Task: estimate the LDA on r2SCAN+rVV10 geometries result for a (001)-oriented ferroelectric PbZr$_{0.5}$Ti$_{0.5}$O$_{3}$ film (P4mm) sandwiched between short-circuited TiC(001) electrodes (17 cation planes thick, ending in (Zr,Ti)O2, ordered alloy, rock-salt TiC strained to fit the film, abrupt single-domain model) (remark: the same calculation in r2SCAN+rVV10 missed its lab check; the electrode is strained by up to 7.7%; carriers spilled into the film in r2SCAN+rVV10, so barriers and fields reflect a pinned band edge, not the interface; includes any change in the interface's bonding).
Answer: ΔΦ$_{B}$ for electrons (P away from electrode − P toward electrode) 1.05 eV

Task: estimate the harmonic transition-state theory on rev-vdW-DF2 result for the reaction SiH3CH3* → CH3* + SiH3* on Si-terminated CoSi2(111) precovered with 3.4 (EtCp) per nm² (1.49 nm² cell) (remark: this method missed its lab check on clean surfaces' barriers; the layer has a lower arrangement that the search missed; only an estimate, as no saddle converged).
Answer: log10(k$_{f}$/s⁻¹) at 200 °C -22.3, log10(k$_{f}$/s⁻¹) at 300 °C -16.3, log10(k$_{f}$/s⁻¹) at 400 °C -12.1 and log10 of the reactive sticking coefficient at 300 °C, neglecting site blocking by the layer -28.7

Task: estimate the PBEsol result for tetragonal AlTi in P4/mmm (L10 structure, in shear on (001) along [110], other stresses relaxed) (remark: the same calculation in r2SCAN missed its lab check; in r2SCAN an instability sets in before the peak).
Answer: theoretical strength in shear τ$_{th}$ (first local maximum of the Cauchy stress) 16.8 GPa

Q: What does HSE06 ΔSCF on r2SCAN+rVV10 geometries give for an N atom (in C8H18N2Ni; bonded to 2 C and Ni; one of 2 alike) of the adsorbed product of the step Si-H* + Ni(iPr-amd)2 → Si-Ni(iPr-amd)* + HiPr-amd (iPr-amd = N,N'-diisopropylacetamidinato) on H/Si(100)-(2×1) (1 ML, one H per dimer atom) (coverage 0.85 per nm²) (remark: its lab check passed, but had no case like this; the product may have lower forms)?
A: The N 1s binding energy (referenced to the vacuum level of the adsorbate-free surface, calibrated to one measured line) is 402.47 eV.

Task: estimate the TASK on r2SCAN+rVV10 geometries result for a shorted capacitor of polar (Pca21) ZrO2 (001) between W(110) electrodes (8 cation planes thick, bcc W strained to fit the film, abrupt single-domain model, polarization counted from cubic fluorite, with 1/2 O removed and 1/2 F added for each outermost cation at its top interface) (remark: not checked against measurements).
Answer: ferroelectric modulation of the two-interface mean electron barrier (P↑ minus P↓) -0.10 eV

Q: What does ωB97M-V//ωB97X-D3(BJ) give for the gas-phase protolysis MoO2(acac)2 + (CH3)3CNH2 → MoO2((CH3)3CNH)(acac) + Hacac (Hacac: acetylacetone (enol), acac: acetylacetonate)?
A: The Eckart-barrier tunneling enhancement factor at the highest saddle point at 100 °C is 1, the Eckart-barrier tunneling enhancement factor at the highest saddle point at 200 °C is 1, the Eckart-barrier tunneling enhancement factor at the highest saddle point at 300 °C is 1 and the Eckart-barrier tunneling enhancement factor at the highest saddle point at 400 °C is 1.

Q: What does HSE06 on r2SCAN geometries give for an H atom (neighbours Zn at 1.78 Å (which has 3 O), In at 2.06 Å (6 O); nearest O at 2.56 and 2.60 Å) at an O vacancy with one H 2.7 Å away (charge -1; as H on metal; the missing O was bonded to 3 In and 1 Zn; the metals nearest to the vacant site are In at 1.5 Å, In at 2.1 Å, Zn at 2.2 Å, In at 2.4 Å and In at 3.7 Å) in amorphous In-Zn oxide (In:Zn = 2:1) (remark: such values missed their lab check, which had only other elements; a learned potential made the glass; it may ionize in a larger cell; metals trap two of the electrons, and in HSE06 such forms are almost never as stable as charge +1)?
A: The ²H QCC (C_Q) is 0.028 MHz and the EFG asymmetry parameter η is 0.53.

Q: What does RPBE give for La at the Cu/TiN coincidence phase boundary with (111) planes facing each other and N-terminated TiN (one solute atom per 0.66 nm², matched at 4:3 surface cells, rotated by 30°, TiN strained by -2.4% and -2.4%) (remark: not checked against measurements; an idealized interface, with no sites tried inside the TiN; may depend strongly on the coverage; the two sides sheared, so it depends on the coverage)?
A: The E$_{seg}$ at the most favorable segregation site, relative to a substitutional site in bulk Cu (negative if bound) is -2.22 eV.

Task: estimate the HSE06 result for a Tc$_{Al}$ center in α-Al$_{2}$O$_{3}$ in R$\bar{3}$c (net spin 2 μB at charge +2 and 3 μB at charge +1) (remark: such energies were too low in their lab check).
Answer: vertical transition energy for radiative electron capture, initial charge state +2 5.88 eV and Franck-Condon photoionization energy for hole release from charge +2 2.23 eV

Q: What does r2SCAN+rVV10 give for SiF4 adsorbed on Ge(100)-(2×1), with one OH and one H on each dimer, and every OH on the same side of the row (coverage 0.78 per nm², intact) (remark: not checked against measurements)?
A: The binding energy to the surface (negative if bound) is -0.69 eV.

Task: estimate the r2SCAN+rVV10 result for (0001)-oriented wurtzite Al$_{0.67}$Sc$_{0.33}$N between shorted (111)-oriented platinum electrodes (8 cation planes thick, ordered alloy with zigzag chains of the rarer cation, fcc Pt strained to fit the film, abrupt single-domain model, polarized from bottom to top, with one added N atom in the layer of cation plane 3 from the bottom, one per 55 Å², neutral cell, planes counted from the interface that the polarization points away from) (remark: not checked against measurements).
Answer: layer-averaged cation Bader charge (cation layer 1) 2.23 e, layer-averaged cation Bader charge (cation layer 2) 2.23 e, layer-averaged cation Bader charge (cation layer 3) 2.22 e, layer-averaged cation Bader charge (cation layer 4) 2.23 e, layer-averaged cation Bader charge (cation layer 5) 2.23 e and layer-averaged cation Bader charge (cation layer 6) 2.23 e

Q: What does PBE0-D3(BJ)/SMD//B3LYP-D4 with 12 explicit outer waters give for [Mo(H$_{2}$O)$_{6}$]³⁺(aq) + SO$_{4}$²⁻(aq) ⇌ [Mo(SO$_{4}$)(H$_{2}$O)$_{5}$]⁺(aq) + H$_{2}$O (ligand, in any protonation state: sulfate) (remark: the same calculation in ωB97M-V/SMD missed its lab check; the method's mean absolute error on like measurements is 3.3 log units)?
A: The decadic logarithm of the complexation constant at 25 °C is 11.8.